First-principles data

- Ru5RhPt2 in P3m1: PET-OMAD-S (machine-learned potential) formation energy 0.0 eV/atom
- Hf2IrPd in C2/m: BEEF-vdW (remark: doubtful: it includes the strain energy of another functional's geometry) formation energy -0.8 eV/atom